First-principles data

We ran r2SCAN+rVV10 on a-As₂₈Ge₃₁Se₄₁ (remark: a learned potential made the glass) and found that its average Born effective charge of As is 0.09 e, its average Born effective charge of Ge is 2.06 e and its average Born effective charge of Se is -1.60 e.
We ran r2SCAN+rVV10 on a-AlBSiOxNy (Al:B:Si = 47:34:19, O:N = 95:5) (remark: a learned potential made the glass) and found that its average Born effective charge of Al is 2.78 e, its average Born effective charge of B is 2.18 e, its average Born effective charge of N is -1.96 e, its average Born effective charge of O is -1.70 e and its average Born effective charge of Si is 3.19 e.
We ran r2SCAN+rVV10 on a-Al₀.₅₁La₀.₃₃Ta₀.₁₆O₁.₆₆ (remark: a learned potential made the glass) and found that its average Born effective charge of Al is 2.79 e, its average Born effective charge of La is 4.08 e, its average Born effective charge of O is -2.18 e and its average Born effective charge of Ta is 5.27 e.
When amorphous Ti59Pb41 oxide is calculated with r2SCAN+rVV10 (remark: a learned potential made the glass), the average Born effective charge of O is -2.64 e, the average Born effective charge of Pb is 3.28 e and the average Born effective charge of Ti is 4.82 e.
When a-HfLuOxNy (Hf:Lu = 87:13, O:N = 69:31) is calculated with r2SCAN+rVV10 (remark: a learned potential made the glass), the average Born effective charge of Hf is 4.86 e, the average Born effective charge of Lu is 3.84 e, the average Born effective charge of N is -3.23 e and the average Born effective charge of O is -2.63 e.
When a-Si₀.₇₄B₀.₂₁Zr₀.₀₅O₁.₈₉₅ is calculated with r2SCAN+rVV10 (remark: a learned potential made the glass; the cells have voids), the average Born effective charge of B is 2.26 e, the average Born effective charge of O is -1.64 e, the average Born effective charge of Si is 3.26 e and the average Born effective charge of Zr is 4.03 e.
When non-crystalline (Al2O3)0.438(ZrO2)0.266(La2O3)0.125(TiO2)0.172 is calculated with r2SCAN+rVV10 (remark: a learned potential made the glass), the average Born effective charge of Al is 2.87 e, the average Born effective charge of La is 4.13 e, the average Born effective charge of O is -2.17 e, the average Born effective charge of Ti is 4.35 e and the average Born effective charge of Zr is 4.78 e.
We ran r2SCAN+rVV10 on a-As₁₉Sb₅Se₅₈Si₁₈ (remark: a learned potential made the glass) and found that its average Born effective charge of As is 0.91 e, its average Born effective charge of Sb is 2.28 e, its average Born effective charge of Se is -1.20 e and its average Born effective charge of Si is 2.32 e.
We ran r2SCAN+rVV10 on a-BCaAlOxNy (B:Ca:Al = 58:37:5, O:N = 56:44) (remark: a learned potential made the glass) and found that its average Born effective charge of Al is 2.65 e, its average Born effective charge of B is 1.91 e, its average Born effective charge of Ca is 2.38 e, its average Born effective charge of N is -2.11 e and its average Born effective charge of O is -1.86 e.
We ran r2SCAN+rVV10 on a-Si₀.₆₂Al₀.₁₈P₀.₁₃Mg₀.₀₇O₁.₉₀₅ (remark: a learned potential made the glass) and found that its average Born effective charge of Al is 2.70 e, its average Born effective charge of Mg is 2.03 e, its average Born effective charge of O is -1.60 e, its average Born effective charge of P is 3.47 e and its average Born effective charge of Si is 3.19 e.
We ran r2SCAN+rVV10 on a-AlSiHfOxNy (Al:Si:Hf = 52:35:13, O:N = 50:50) (remark: a learned potential made the glass) and found that its average Born effective charge of Al is 2.82 e, its average Born effective charge of Hf is 4.42 e, its average Born effective charge of N is -2.44 e, its average Born effective charge of O is -2.09 e and its average Born effective charge of Si is 3.20 e.
When a-Nb₀.₅La₀.₃₅Hf₀.₁₅O₂.₀₇₅ is calculated with r2SCAN+rVV10 (remark: a learned potential made the glass), the average Born effective charge of Hf is 5.18 e, the average Born effective charge of La is 4.44 e, the average Born effective charge of Nb is 5.62 e and the average Born effective charge of O is -2.48 e.
When a-Zn₀.₃Sn₀.₂₈In₀.₂₄Ga₀.₁₈O₁.₄₉ is calculated with r2SCAN+rVV10 (remark: a learned potential made the glass), the average Born effective charge of Ga is 3.02 e, the average Born effective charge of In is 3.30 e, the average Born effective charge of O is -2.08 e, the average Born effective charge of Sn is 3.98 e and the average Born effective charge of Zn is 2.21 e.
When a-B–C–H (37 at.% B, 31 at.% C and 32 at.% H, density 2.208 g/cm³) is calculated with r2SCAN+rVV10 (remark: a learned potential made the glass; the glass is under strong stress), the average Born effective charge of B is 0.81 e, the average Born effective charge of C is -0.91 e and the average Born effective charge of H is -0.09 e.
We ran r2SCAN+rVV10 on a-Ge₂₇Se₂₆Si₂₄Te₂₃ (remark: a learned potential made the glass) and found that its average Born effective charge of Ge is 1.18 e, its average Born effective charge of Se is -1.64 e, its average Born effective charge of Si is 1.53 e and its average Born effective charge of Te is -1.13 e.
When a-Zn₀.₄₄Ge₀.₃W₀.₂In₀.₀₆O₁.₇₃ is calculated with r2SCAN+rVV10 (remark: a learned potential made the glass), the average Born effective charge of Ge is 3.48 e, the average Born effective charge of In is 3.37 e, the average Born effective charge of O is -1.87 e, the average Born effective charge of W is 4.93 e and the average Born effective charge of Zn is 2.27 e.
We ran r2SCAN+rVV10 on amorphous Ge46S54 (remark: a learned potential made the glass) and found that its average Born effective charge of Ge is 2.18 e and its average Born effective charge of S is -1.86 e.
We ran r2SCAN+rVV10 on a-SiBBaOxNy (Si:B:Ba = 66:27:7, O:N = 81:19) (remark: a learned potential made the glass) and found that its average Born effective charge of B is 2.06 e, its average Born effective charge of Ba is 2.56 e, its average Born effective charge of N is -1.95 e, its average Born effective charge of O is -1.70 e and its average Born effective charge of Si is 3.21 e.
We ran r2SCAN+rVV10 on a-Ge₂₂Sb₁₄Se₅₉Sn₅ (remark: a learned potential made the glass) and found that its average Born effective charge of Ge is 2.38 e, its average Born effective charge of Sb is 2.59 e, its average Born effective charge of Se is -1.76 e and its average Born effective charge of Sn is 2.92 e.
When a-Ge₁₆S₂₃Sb₂₁Se₄₀ is calculated with r2SCAN+rVV10 (remark: a learned potential made the glass), the average Born effective charge of Ge is 2.63 e, the average Born effective charge of S is -1.79 e, the average Born effective charge of Sb is 2.85 e and the average Born effective charge of Se is -1.51 e.
We ran r2SCAN+rVV10 on a-Hf₀.₅₆Ta₀.₄₄O₂.₂₂ (remark: a learned potential made the glass) and found that its average Born effective charge of Hf is 5.18 e, its average Born effective charge of O is -2.44 e and its average Born effective charge of Ta is 5.78 e.
We ran r2SCAN+rVV10 on a-Ti₀.₆₇Ta₀.₂₈Pb₀.₀₅O₂.₀₉ (remark: a learned potential made the glass) and found that its average Born effective charge of O is -2.63 e, its average Born effective charge of Pb is 3.36 e, its average Born effective charge of Ta is 6.47 e and its average Born effective charge of Ti is 5.24 e.
When a-Ge₂₅Sb₁₄Se₅₅Te₆ is calculated with r2SCAN+rVV10 (remark: a learned potential made the glass), the average Born effective charge of Ge is 2.38 e, the average Born effective charge of Sb is 2.90 e, the average Born effective charge of Se is -1.69 e and the average Born effective charge of Te is -1.05 e.
When a-B₀.₅₆Si₀.₂₃Ca₀.₂₁O₁.₅₁ is calculated with r2SCAN+rVV10 (remark: a learned potential made the glass; the cells have voids), the average Born effective charge of B is 2.21 e, the average Born effective charge of Ca is 2.36 e, the average Born effective charge of O is -1.64 e and the average Born effective charge of Si is 3.21 e.
We ran r2SCAN+rVV10 on amorphous Hf48Y33Si19 oxide (remark: a learned potential made the glass) and found that its average Born effective charge of Hf is 4.77 e, its average Born effective charge of O is -2.29 e, its average Born effective charge of Si is 3.45 e and its average Born effective charge of Y is 3.83 e.
We ran r2SCAN+rVV10 on a-Hf₀.₅Lu₀.₃La₀.₁₂Si₀.₀₈O₁.₇₉ (remark: a learned potential made the glass) and found that its average Born effective charge of Hf is 4.83 e, its average Born effective charge of La is 4.17 e, its average Born effective charge of Lu is 3.71 e, its average Born effective charge of O is -2.40 e and its average Born effective charge of Si is 3.39 e.